Simulation summary

With r²SCAN, we obtain for Sr₄PdPt₃As₄ in C2 an average bond length from Pt to its 3 closest atoms of 2.487 Å and an average bond length from Pd to its 3 closest atoms of 2.513 Å.